DFT results

HSE06 run on KGaSe₂(0 0 1) surface [#15], d_slab = 5.4 Å finished: ionization energy = 5.83 eV
HSE06 run on Ge₃Se₂Te(0 1 0) surface [#11], d_slab = 4.0 Å finished: ionization energy = 5.46 eV
HLE17 run on BeZnS₂(0 1 0) surface [#31], d_slab = 21.7 Å finished: ionization energy = 7.50 eV
SCAN+rVV10 run on Sr2MgSb2 [Cmc21], (100) surface, 4.7 Å film finished: ionization energy = 3.84 eV
N12 run on ordered InSe₀.₇₅S₀.₂₅ [#6], 2D sheet, 1L nanosheet (remark: doubtful) finished: ionization energy = 5.84 eV
EV93 run on Cs2KI3 [P-3m1], (11-20) surface, 7.9 Å film finished: ionization energy = 4.78 eV
r2SCAN run on MgHg₂SSe₂(1 0 0) surface [#36], d_slab = 12.7 Å finished: ionization energy = 6.15 eV
HISS run on MgHgTe2 [I-42d], (110) surface, 13.7 Å film finished: ionization energy = 6.09 eV